Formula	Space group	Theory	Result
C16H16ClNO3S	P2_1, monoclinic	r2SCAN+rVV10	DOS effective mass m_d* of the conduction band 13 m_0; conduction band effective density of states N_c at 300 K 1.1e+21 cm⁻³; gap to the next-higher conduction band 0.00 eV; hole mass 13 m_0; DOS effective mass m*_DOS (holes) 10 m_0; N_V (300 K) 7.9e+20 cm⁻³
MgRbCs2Cl5	Immm, orthorhombic	r2SCAN+rVV10	DOS effective mass m_d* of the conduction band 0.47 m_0; conduction band effective density of states N_c at 300 K 8.2e+18 cm⁻³; gap to the next-higher conduction band 0.70 eV; hole mass 2.6 m_0; DOS effective mass m*_DOS (holes) 4.5 m_0; N_V (300 K) 2.4e+20 cm⁻³
C8H7N3O3	Cc, monoclinic	r2SCAN+rVV10	DOS effective mass m_d* of the conduction band 16 m_0; conduction band effective density of states N_c at 300 K 1.6e+21 cm⁻³; gap to the next-higher conduction band 0.00 eV; hole mass 3.6 m_0; DOS effective mass m*_DOS (holes) 4.9 m_0; N_V (300 K) 2.7e+20 cm⁻³
C8H12Cl2CuN6	P21/c	r2SCAN+rVV10	DOS effective mass m_d* of the conduction band 7.3 m_0; conduction band effective density of states N_c at 300 K 4.9e+20 cm⁻³; energy separation to the next conduction band of the same spin 0.00 eV; energy offset to the CBM of the other spin channel 2.59 eV; hole mass 20 m_0; DOS effective mass m*_DOS (holes) 9.5 m_0
SnRhMgSc	F-43m, cubic	DFT (r2SCAN)	DOS effective mass m_d* of the conduction band 4.1 m_0; conduction band effective density of states N_c at 300 K 2.1e+20 cm⁻³; gap to the next-higher conduction band 1.34 eV; hole mass 0.46 m_0; DOS effective mass m*_DOS (holes) 2.7 m_0; N_V (300 K) 1.1e+20 cm⁻³
epsilon-lithium vanadyl phosphate	-	r2SCAN+U	DOS effective mass m_d* of the conduction band 4.7 m_0; conduction band effective density of states N_c at 300 K 2.6e+20 cm⁻³; energy separation to the next conduction band of the same spin 0.03 eV; hole mass 14 m_0; DOS effective mass m*_DOS (holes) 14 m_0; N_V (300 K) 1.4e+21 cm⁻³
SnCaF6	R-3, rhombohedral	DFT (r2SCAN)	DOS effective mass m_d* of the conduction band 0.75 m_0; conduction band effective density of states N_c at 300 K 1.6e+19 cm⁻³; gap to the next-higher conduction band 3.97 eV; hole mass 16 m_0; DOS effective mass m*_DOS (holes) 27 m_0; N_V (300 K) 3.5e+21 cm⁻³
Cd2GeS4	I-42m, tetragonal	r2SCAN+rVV10	DOS effective mass m_d* of the conduction band 0.25 m_0; conduction band effective density of states N_c at 300 K 3.2e+18 cm⁻³; gap to the next-higher conduction band 1.25 eV; hole mass 1.1 m_0; DOS effective mass m*_DOS (holes) 1.6 m_0; N_V (300 K) 4.9e+19 cm⁻³
Rb2TiO3	Cmcm	DFT (r2SCAN)	DOS effective mass m_d* of the conduction band 2.3 m_0; conduction band effective density of states N_c at 300 K 9e+19 cm⁻³; gap to the next-higher conduction band 0.60 eV; hole mass 3.7 m_0; DOS effective mass m*_DOS (holes) 9.6 m_0; N_V (300 K) 7.5e+20 cm⁻³
EuSi2O2N2	P1, triclinic	DFT (r2SCAN)	DOS effective mass m_d* of the conduction band 0.37 m_0; conduction band effective density of states N_c at 300 K 5.6e+18 cm⁻³; energy separation to the next conduction band of the same spin 0.49 eV; energy offset to the CBM of the other spin channel 0.43 eV; DOS effective mass m*_DOS (holes) 47 m_0; N_V (300 K) 8.1e+21 cm⁻³
Mo4InSe8	F-43m, cubic	DFT (r2SCAN)	DOS effective mass m_d* of the conduction band 9.0 m_0; conduction band effective density of states N_c at 300 K 6.7e+20 cm⁻³; energy separation to the next conduction band of the same spin 0.70 eV; energy offset to the CBM of the other spin channel 0.62 eV; hole mass 7.8 m_0; DOS effective mass m*_DOS (holes) 7.8 m_0
TiCeO4	P2/c, monoclinic	DFT (r2SCAN)	DOS effective mass m_d* of the conduction band 12 m_0; conduction band effective density of states N_c at 300 K 1.1e+21 cm⁻³; gap to the next-higher conduction band 0.00 eV; hole mass 1.6 m_0; DOS effective mass m*_DOS (holes) 2.7 m_0; N_V (300 K) 1.1e+20 cm⁻³